Calculated properties

## AlN, complex formed by a zinc-for-aluminum substitution and a zinc-for-aluminum substitution, charge -1, spin 1/2, about Cs symmetry, nucleus: N with 2 Al at 1.86 Å and 2 Zn at 2.03 to 2.10 Å, with the most spin
r2SCAN on HSE06 geometries results
remark: in a test radical the isotropic part was over 25% off the all-electron value
isotropic ¹⁴N hyperfine coupling a: 30.5 MHz
axial ¹⁴N hyperfine coupling b (A∥ = a + 2b): 24.9 MHz

## Si (Fd-3m), Ni on Si's site at the perfect screw dislocation, Burgers vector 1/2⟨110⟩, line along ⟨110⟩, core structure: glide set, reconstructed with a double period, one defect per 15.4 Å of line
HSE06 on r2SCAN geometries results
remark: the same calculation in r2SCAN missed its lab check
binding energy to the dislocation (positive if they attract, Fermi level 0.22 eV above the valence band): 1.72 eV
binding energy to the dislocation (positive if they attract, Fermi level 0.95 eV above the valence band): 1.35 eV

## amorphous SnO2, one Ar atom, at one cell's lowest site, centred 1.42 Å from the nearest atom of the undisturbed glass, closest contact Ar to O 2.47 Å, at rest
r2SCAN+rVV10 results
remark: a learned potential made the glass; bonds of the glass change
Bader charge of Ar: -0.01 e
largest displacement of an atom of the glass: 1.09 Å
strain energy of the glass: 0.63 eV
strain energy that stays once the gas is removed: 0.04 eV

## gaseous NbF5(NHMe2), name: (dimethylamine)pentafluoroniobium
binary-encounter-Bethe (BEB) theory on G0W0 levels//ωB97X-D3(BJ) results
remark: not checked against measurements
total electron-impact ionization cross section at 12 eV: 0.000250 Å²
total electron-impact ionization cross section at 15 eV: 0.361 Å²
total electron-impact ionization cross section at 20 eV: 3.39 Å²
total electron-impact ionization cross section at 30 eV: 8.97 Å²
total electron-impact ionization cross section at 50 eV: 14.7 Å²
total electron-impact ionization cross section at 70 eV: 16.9 Å²

## amorphous Ga-Zn oxide (Ga:Zn = 1:1), O atom (bonded to 1 Ga and 2 Zn; to 1 Ga and 3 Zn without the defect; 3.14 Å from the defect) at an O vacancy (charge 0; the missing O was bonded to 1 Ga and 3 Zn; nearest metals Zn at 1.4 Å, Zn at 1.8 Å, Zn at 2.1 Å, Ga at 2.2 Å and Ga at 3.5 Å)
DFT-r2SCAN results
remark: such values missed their lab check; a learned potential made the glass
quadrupole coupling C_Q of ¹⁷O: 3.93 MHz
field-gradient asymmetry η: 0.75

## elementary step CH3CH(CH3)NH2* → CH3CH(CH3)NH* + H* on the Al/Cu-terminated η2-CuAl(001) surface, with cell axes ordered b < c < a
optB88-vdW//rev-vdW-DF2 results
remark: not checked against measurements
reaction energy (each species adsorbed separately): -0.38 eV

## extra Sc atom in OSG (SiCOH) with a CH3:Si ratio of 1:3, average of the lowest-energy sites of the cells
DFT-r2SCAN results
remark: not checked against measurements; the glass is a bond-switching model
transition level above valence band (+2/+1): 2.03 eV
transition level above valence band (+1/0): 4.63 eV

## clean GaN(10-10), Cl atom (in AlCl2; bonded to Al, and to Ga of the surface) of reacted AlCl3 (split into AlCl2 (on Ga and N) and Cl (on Ga)), at a coverage of 1.01/nm²
HSE06 ΔSCF on r2SCAN+rVV10 geometries results
remark: not checked against measurements; other products may be lower
core-level Cl 2p3/2 binding-energy shift (relative to Cl bonded to Al in gaseous AlCl3): -1.86 eV

## a-In-Ga-O (cation ratio In:Ga = 2:1), O atom (bonded to 3 In and 1 Ga; 3.11 Å from the defect) at an O vacancy (charge +2; the missing O was bonded to 2 In and 1 Ga; nearest metals Ga at 2.0 Å, In at 2.3 Å, In at 2.5 Å, Ga at 2.7 Å and In at 3.0 Å)
LAK on r2SCAN geometries results
remark: such values missed their lab check; a learned potential made the glass
quadrupole coupling C_Q of ¹⁷O: 2.39 MHz

## Ca,W-codoped polar orthorhombic HfO2 (Pca2₁) with 3.12% Ca and 3.12% W on the cation sites, σ = 0, Hf30CaWO64 SQS (one configuration), homogeneous P reversal through Pbcm, O anions traversing the metal planes
HSE06 on r2SCAN+rVV10 geometries results
remark: not checked against measurements
switching barrier: 191.7 meV per formula unit

## HfSSe (S-Hf-Se from the top) on HfS2 halfway between AbC AcB and AbC BaC stacking, stacking listed bottom to top, anions in uppercase, layers strained to a common in-plane lattice constant
HSE06-D3(BJ) on r2SCAN+rVV10 geometries results
remark: not checked against measurements; sensitive to the layer spacing, which this method didn't relax
energy relative to AbC AcB stacking: 20.54 meV per unit cell

## fluorine-terminated m-HfO2(001) with a bridging F density of 7.6 nm⁻², Si atom (bonded to 2 N and 2 C) of intact adsorbed SiMe2(NMe2)2, at a coverage of 0.95/nm²
r2SCAN ΔSCF on r2SCAN+rVV10 geometries results
remark: not checked against measurements; one of several forms of this termination; the surface is metastable, as it has a lower form
core-level Si 2p3/2 binding-energy shift (relative to Si bonded to 2 N and 2 C in gaseous SiMe2(NMe2)2): 0.73 eV
initial-state part of the Si 2p3/2 shift (relative to Si bonded to 2 N and 2 C in gaseous SiMe2(NMe2)2): 1.70 eV
final-state (screening) part of the Si 2p3/2 shift (relative to Si bonded to 2 N and 2 C in gaseous SiMe2(NMe2)2): -0.97 eV

## amorphous In2O3 (a-In2O3), O atom (neighbours In at 2.12 Å (which has 4 O), In at 2.15 Å (6 O), In at 2.32 Å (6 O), In at 2.35 Å (6 O); 3.56 Å from the defect) at interstitial H (charge -1; as H on metal; nearest metals In at 2.0 Å, In at 2.1 Å, In at 2.4 Å, In at 2.8 Å and In at 3.3 Å)
DFT-r2SCAN results
remark: not checked against measurements; a learned potential made the glass; usually not the lowest form at this charge; without the cell's charged background, about 0.2 eV higher per unit of positive charge; with the core hole its sign may differ
initial-state O 1s binding-energy shift (relative to its element's mean in the defect-free film): 0.10 eV
initial-state O 1s binding-energy shift (relative to the same atom without the defect): -0.36 eV

## WC (P-6m2), isostructural with WC, stretched biaxially to equal strains in the (10-10) plane, thickness free to change
DFT-PBEsol results
remark: past the first instability in r2SCAN
mean in-plane true stress (at 12% biaxial strain): 66.2 GPa
mean in-plane true stress (at 14% biaxial strain): 69.6 GPa
mean in-plane true stress (at 16% biaxial strain): 70.6 GPa
mean in-plane true stress (at 17% biaxial strain): 70.5 GPa
mean in-plane true stress (at 18% biaxial strain): 67.9 GPa

## adsorbed H2O → adsorbed OH + adsorbed H on Ru(10-15) bearing 2.4 Me-amd ligands per nm², 1.69 nm² cell, Me-amd: N,N'-dimethylacetamidinate
harmonic transition-state theory on optB88-vdW//rev-vdW-DF2 results
remark: the same calculation in rev-vdW-DF2 missed its lab check on clean surfaces' barriers
log10 of the forward rate constant in s⁻¹ (200 °C): 7.3
log10 of the forward rate constant in s⁻¹ (300 °C): 8.2
log10 of the forward rate constant in s⁻¹ (400 °C): 8.9
log10 of the backward rate constant in s⁻¹ (300 °C, per site at unit coverages): 1.9

## a single Nb adatom at a close-packed step of Ir(100)
transition-state theory on r2SCAN+rVV10 results
remark: this method missed its lab check on barriers
rate per path of descending the step by a hop (25 °C): 5.5e-22 s⁻¹
rate per path of descending the step by a hop (100 °C): 3.2e-15 s⁻¹
rate per path of descending the step by a hop (250 °C): 1.7e-07 s⁻¹
rate per path of descending the step by a hop (400 °C): 0.0032 s⁻¹

## θ-Al2O3 (C2/m), complex formed by a hafnium-for-aluminum substitution and a hydrogen interstitial defect, charge +1, spin 1/2, on the Al site with 6 O at a mean 1.93 Å, about Cs symmetry, nucleus: Al with 6 O at 1.88 to 2.00 Å, 4.75 Å from the atom with the most spin
PBEsol on HSE06 geometries results
remark: this charge is never the stable one
quadrupole coupling eQVzz/h of ²⁷Al: 3.47 MHz
net spin on the atom (in its Voronoi cell): 0.006 electrons

## Ge at the coincidence interface of Mo(110) with bcc Ta(110), one solute atom per 0.63 nm², matched at 9:8 surface cells, rotated by 19.5°, Ta strained by 1.1% and 1.1%
DFT-r2SCAN results
remark: this method missed its lab check; an idealized interface, with no sites tried inside the Ta; an atom of the conductor has entered the other material
Rice-Wang change in the work of separation per solute atom (negative if embrittling) (solute on the Mo fracture surface): -1.40 eV
change in the work of separation per area (solute on the Mo fracture surface): -0.36 J/m²

## amorphous Al2O3 layer between (001)-oriented TaN electrodes with an additional 4.8 oxygen atoms per square nanometre, N atom (bonded to 4 Ta at 2.06 to 2.38 Å and 1 La at 2.48 Å; bonded to the added La; in the electrode's outer plane) at La on Ta's site (0.8 Å outside the electrode's outer plane) in a stack
PBEsol ΔSCF on r2SCAN geometries results
remark: atoms' shifts narrowly missed their lab check; one small model of the interface; the stack has a lower, rebuilt form; includes a wider rearrangement of the stack; atoms move off their sites
core-level N 1s binding-energy shift (relative to the same atom without the defect): -0.58 eV
initial-state part of the N 1s shift (relative to the same atom without the defect): -0.64 eV
final-state (screening) part of the N 1s shift (relative to the same atom without the defect): 0.06 eV

## bare Ag(111), ordered monolayer of the thiol C12H23F3S (R-SH → RS* + ½ H2, R = 12,12,12-trifluorododecyl), 3.97 molecules per nm², 2 per cell
rev-vdW-DF2 results
remark: not checked against measurements
work function of the uncoated surface: 4.80 eV

## gas-phase reaction of CoH(PF3)3 with CH3CH2I giving the oxidative-addition product CoH(C2H5)I(PF3)3
ωB97M-V//ωB97X-D3(BJ) results
remark: this method missed its lab check on activation energies; backside and radical paths weren't searched
activation enthalpy at 298 K (from separated reactants, singlet path): 45.1 kJ/mol

## amorphous SiO2 surface model (OH coverage = 4.1 nm⁻²), loss peak (mostly the bend of OH bonded to Hf and Si) in the infrared difference spectrum (after less before, reacting groups only, field normal to the surface, 20 cm-1 line width) of the step O-H* + O-HfBr3* → (O)2HfBr2* + HBr (earlier: HfBr4 binds at O-H and loses Br as HBr), 1.5 nm² supercell
r2SCAN+rVV10 results
remark: such values missed their lab check in r2SCAN+rVV10; one small patch, and a learned potential made the glass; the product may have lower forms
harmonic wavenumber: 1205 cm-1

## orthorhombic Ta2Bi2SrO9 (Cmc21), lithium-for-bismuth substitution, atoms exchanged with reservoirs of the pure elements
rev-vdW-DF2 with HSE06 band edges results
remark: not checked against measurements
formation energy with Fermi level in mid gap: 0.38 eV
most stable charge with Fermi level in mid gap: -2 e

## dissociation of gaseous MoCl5(NiPr2) into MoCl5 and NiPr2
ωB97M-V//ωB97X-D3(BJ) results
remark: not checked against measurements; spin-contaminated
bond dissociation energy at 0 K: 1.08 eV

## β-Ga2O3 (C2/m), complex formed by a magnesium-for-gallium substitution and a tin-for-gallium substitution, lowest formation energy configuration for each q
DFT-r2SCAN results
remark: not checked against measurements
relaxation volume (charge 0): 8.8 Å³
slope of the formation energy with tensile biaxial strain in the (001) plane (charge 0): -140 meV/%
slope of the formation energy with tensile strain under uniaxial stress along [100] (charge 0): -31 meV/%

## the gas-phase dissociative electron attachment e⁻ + Hf(SiH3)(NMe2)3 → Hf(SiH3)(NMe2)2 + NMe2⁻
PBE0-D3(BJ)//ωB97X-D3(BJ) results
remark: not checked against measurements
thermochemical threshold energy at 0 K: 3.83 eV

## MgO, sulfur-for-oxygen substitution, charge +3, spin 1/2, about C1 symmetry, nucleus: O with 6 Mg at 2.12 to 2.28 Å, 2.51 Å from the atom with the most spin
r2SCAN on HSE06 geometries results
remark: this charge is never the stable one; in a test radical the isotropic part was over 25% off the all-electron value
isotropic ¹⁷O hyperfine coupling a: -51.8 MHz
axial ¹⁷O hyperfine coupling b (A∥ = a + 2b): -48.8 MHz

## AlH(N(CH3)3) adsorbed on Al-terminated D023-ZrAl3(110)
optB88-vdW//rev-vdW-DF2 results
remark: the same calculation in rev-vdW-DF2 missed its lab check
formation energy (against Al(s), CH4(g), NH3(g) and H2(g)): 1.41 eV

## reaction MoH2Cp2(g) + Si2H6(g) → MoSi2(s) + 2 CpH(g) + 3 H2(g)
r2SCAN+rVV10//rev-vdW-DF2 results
remark: this method missed its lab check, putting depositions too far uphill
electronic reaction energy: -1.61 eV
reaction free energy with each gas at 1 bar (200 °C): -3.36 eV
reaction free energy with each gas at 1 bar (300 °C): -3.71 eV
reaction free energy with each gas at 1 bar (400 °C): -4.07 eV

## H-passivated Si0.5Ge0.5(100)-2×1 (one H on every dimer atom) after an uptake of 2.4 HCl/nm², recoil ejection of GeH2 from the surface, GeH2 recoiling as a unit along the outward normal, bound to the surface by 2 Ge–Si bonds, its Ge initially 3.18 Å below the uppermost atom, 1.22 nm² supercell at 0 K
PBEsol on r2SCAN geometries results
remark: not checked against measurements
frozen-atom removal energy (to take neutral GeH2 far away with every atom frozen): 4.61 eV

## AlCl3(ads) → AlCl2(ads) + Cl(ads) on Al-terminated RuAl(100), acac-precovered at 2.5 nm⁻², 1.61 nm² cell, acac: acetylacetonate
rev-vdW-DF2 results
remark: this method missed its lab check on clean surfaces' barriers; the saddle has no imaginary mode on a rigid slab; it binds differently on the clean surface; the clean surface's cell may differ in width; the clean surface's value is doubtful
energy of the transition state less that on the clean surface, both relative to the gas: -0.01 eV

## ordered AlSb0.5As0.5 (P-4m2), lead-for-aluminum substitution, ordered phase of the alloy
G0W0 from r2SCAN + r2SCAN+rVV10 relaxation energies results
remark: spin-orbit coupling matters here, and is left out; not converged with the cell's size; not checked against measurements
transition level above valence band (+1/0): 1.12 eV